First-principles data

1. bare wurtzite ZnO(10-10), ordered monolayer of the carboxylic acid C12H24O3 (R-COOH → RCOO* + H*, R = 11-hydroxyundecyl, H* on a surface anion), 3.98 molecules per nm², 2 per cell: BEEF-vdW on rev-vdW-DF2 geometries (remark: this kind of calculation missed its lab check; such changes were mostly too negative) work function shift ΔΦ on coating (vacuum-level step, excluding band bending) -1.12 eV
2. pristine (10-10) face of GaN, ordered monolayer of the phosphonic acid C6H6F9O3P (R-PO(OH)2 → RPO3H* + H*, R = 1H,1H,2H,2H-perfluorohexyl, H* on a surface anion), grafting density 2.43 molecules/nm², 2 per simulation cell: BEEF-vdW on rev-vdW-DF2 geometries (remark: this kind of calculation missed its lab check; such changes were mostly too negative; protons moved, so the layer isn't quite the equation's product) work function shift ΔΦ on coating (vacuum-level step, excluding band bending) 1.30 eV
3. clean nickel (111) surface, ordered monolayer of the alkyne C8H6 (R-C≡CH → RCC* + ½ H2, R = phenyl), grafting density 4.81 molecules/nm², 2 per simulation cell: rev-vdW-DF2 (remark: this kind of calculation missed its lab check; such changes were mostly too negative) ΔΦ -1.45 eV
4. clean rhodium (111) surface, ordered monolayer of the amine C4H11N (R-NH2 → RNH2*, R = butyl), grafting density 5.36 molecules/nm², 1 per simulation cell: r2SCAN+rVV10 on rev-vdW-DF2 geometries (remark: this kind of calculation missed its lab check; such changes were mostly too negative) ΔΦ -3.40 eV
5. adsorbate-free rutile-type SnO₂(110), ordered monolayer of the alcohol C18H38O (R-OH → RO* + H*, R = octadecyl, H* on a surface anion), grafting density 4.66 molecules/nm², 2 per simulation cell: optB88-vdW on rev-vdW-DF2 geometries (remark: this kind of calculation missed its lab check; sensitive to the slab's thickness; such changes were mostly too negative; protons moved, so the layer isn't quite the equation's product) work function shift ΔΦ on coating (vacuum-level step, excluding band bending) -2.17 eV
6. clean aluminum (111) surface, ordered monolayer of the alcohol C4H10O (R-OH → RO* + ½ H2, R = butyl), grafting density 3.63 molecules/nm², 1 per simulation cell: rev-vdW-DF2 (remark: this kind of calculation missed its lab check; such changes were mostly too negative; a thicker slab binds a little more weakly) ΔΦ -1.42 eV
7. bare RuAl(110), ordered monolayer of the alcohol C10H5F17O (R-OH → RO* + ½ H2, R = 1H,1H,2H,2H-perfluorodecyl), 2.66 molecules per nm², 1 per cell: rev-vdW-DF2 (remark: this kind of calculation missed its lab check; r2SCAN+rVV10's magnetism here may be an artefact; such changes were mostly too negative) ΔΦ 0.26 eV
8. clean gold (111) surface, ordered monolayer of the carboxylic acid C12H25NO2 (R-COOH → RCOO* + ½ H2, R = 11-aminoundecyl), grafting density 5.49 molecules/nm², 2 per simulation cell: BEEF-vdW on rev-vdW-DF2 geometries (remark: this kind of calculation missed its lab check; such changes were mostly too negative; without the herringbone reconstruction) ΔΦ -1.22 eV
9. bare monoclinic ZrO2(001), ordered monolayer of the phosphonic acid C12H27O3P (R-PO(OH)2 → RPO3H* + H*, R = dodecyl, H* on a surface anion), 3.73 molecules per nm², 1 per cell: BEEF-vdW on rev-vdW-DF2 geometries (remark: this kind of calculation missed its lab check; such changes were mostly too negative; the surface may rebuild to a lower form; includes a rearrangement of the surface) work function shift ΔΦ on coating (vacuum-level step, excluding band bending) -1.22 eV
10. clean tantalum (110) surface, ordered monolayer of the carboxylic acid C12H24O3 (R-COOH → RCOO* + ½ H2, R = 11-hydroxyundecyl), grafting density 5.21 molecules/nm², 2 per simulation cell: rev-vdW-DF2 (remark: this kind of calculation missed its lab check; such changes were mostly too negative; a carboxylate has bent over, and binds through its carbon too) ΔΦ -0.77 eV
11. clean molybdenum (110) surface, ordered monolayer of the alcohol C4H10O (R-OH → RO* + ½ H2, R = butyl), grafting density 3.58 molecules/nm², 1 per simulation cell: optB88-vdW on rev-vdW-DF2 geometries (remark: this kind of calculation missed its lab check; such changes were mostly too negative; noisy by about 0.05 eV) ΔΦ -1.67 eV
12. pristine (110) face of NiAl, ordered monolayer of the carboxylic acid C12H24O2 (R-COOH → RCOO* + ½ H2, R = undecyl), grafting density 4.33 molecules/nm², 1 per simulation cell: rev-vdW-DF2 (remark: this kind of calculation missed its lab check; such changes were mostly too negative) ΔΦ -1.74 eV
13. bare Pt(111), ordered monolayer of the phosphonic acid C6H2F5O3P (R-PO(OH)2 → RPO3H* + ½ H2, R = pentafluorophenyl), 3 molecules per nm², 1 per cell: optB88-vdW on rev-vdW-DF2 geometries (remark: this kind of calculation missed its lab check; such changes were mostly too negative; noisy by about 0.05 eV) ΔΦ -0.33 eV
14. adsorbate-free rutile-type GeO₂(110), ordered monolayer of the thiol C4H10S (R-SH → RS* + H*, R = butyl, H* on a surface anion), grafting density 2.8 molecules/nm², 1 per simulation cell: BEEF-vdW on rev-vdW-DF2 geometries (remark: this kind of calculation missed its lab check; sensitive to the slab's thickness; such changes were mostly too negative) work function shift ΔΦ on coating (vacuum-level step, excluding band bending) -1.70 eV
15. bare tetragonal SrTiO3(001), SrO-ended, ordered monolayer of the thiol C6H6S (R-SH → RS* + H*, R = phenyl, H* on a surface anion), grafting density 2.2 molecules/nm², 2 per simulation cell: BEEF-vdW on rev-vdW-DF2 geometries (remark: this kind of calculation missed its lab check; such changes were mostly too negative) work function shift ΔΦ on coating (vacuum-level step, excluding band bending) 2.37 eV
16. adsorbate-free rutile-type TiO₂(110), ordered monolayer of the phosphonic acid C11H25O3P (R-PO(OH)2 → RPO3H* + H*, R = undecyl, H* on a surface anion), grafting density 2.61 molecules/nm², 1 per simulation cell: optB88-vdW on rev-vdW-DF2 geometries (remark: this kind of calculation missed its lab check; sensitive to the slab's thickness; such changes were mostly too negative) work function shift ΔΦ on coating (vacuum-level step, excluding band bending) -1.11 eV
17. α-quartz SiO2(0001) with 9.7 geminal silanols per nm², ordered monolayer of the silanetriol C6H3F5O3Si (O-H* + R-Si(OH)3 → O-Si(OH)2R* + H2O, R = pentafluorophenyl), 2.44 molecules per nm², 1 per cell: r2SCAN+rVV10 on rev-vdW-DF2 geometries (remark: this kind of calculation missed its lab check; such changes were mostly too negative; the silanes aren't cross-linked) work function shift ΔΦ on coating (vacuum-level step, excluding band bending) 0.09 eV
18. pristine (10-10) face of AlN, ordered monolayer of the phosphonic acid C12H27O3P (R-PO(OH)2 → RPO3H* + H*, R = dodecyl, H* on a surface anion), grafting density 4.32 molecules/nm², 2 per simulation cell: optB88-vdW on rev-vdW-DF2 geometries (remark: this kind of calculation missed its lab check; such changes were mostly too negative; protons moved, so the layer isn't quite the equation's product; the molecules pull a cation off the surface, and may etch it) work function shift ΔΦ on coating (vacuum-level step, excluding band bending) -0.76 eV
19. bare Ag(111), ordered monolayer of the amine C4H11N (R-NH2 → RNH2*, R = butyl), 4.63 molecules per nm², 1 per cell: optB88-vdW on rev-vdW-DF2 geometries (remark: this kind of calculation missed its lab check; such changes were mostly too negative; noisy by about 0.05 eV) ΔΦ -2.36 eV
20. clean ruthenium (0001) surface, ordered monolayer of the amine C10H6F17N (R-NH2 → RNH2*, R = 1H,1H,2H,2H-perfluorodecyl), grafting density 2.27 molecules/nm², 1 per simulation cell: BEEF-vdW on rev-vdW-DF2 geometries (remark: this kind of calculation missed its lab check; such changes were mostly too negative) ΔΦ -0.98 eV
21. bare CoSi2(111), ending in a Si-Co-Si trilayer, ordered monolayer of the carboxylic acid C9H18O2 (R-COOH → RCOO* + ½ H2, R = octyl), 5.47 molecules per nm², 2 per cell: r2SCAN+rVV10 on rev-vdW-DF2 geometries (remark: this kind of calculation missed its lab check; such changes were mostly too negative; includes a rearrangement of the surface) ΔΦ -3.40 eV
22. clean iridium (111) surface, ordered monolayer of the thiol C6HF5S (R-SH → RS* + ½ H2, R = pentafluorophenyl), grafting density 3.93 molecules/nm², 2 per simulation cell: rev-vdW-DF2 (remark: this kind of calculation missed its lab check; such changes were mostly too negative) ΔΦ -0.33 eV
23. pristine (100) face of MgO, ordered monolayer of the thiol C8H18S (R-SH → RS* + H*, R = octyl, H* on a surface anion), grafting density 3.79 molecules/nm², 1 per simulation cell: BEEF-vdW on rev-vdW-DF2 geometries (remark: this kind of calculation missed its lab check; such changes were mostly too negative; protons moved, so the layer isn't quite the equation's product) work function shift ΔΦ on coating (vacuum-level step, excluding band bending) -0.96 eV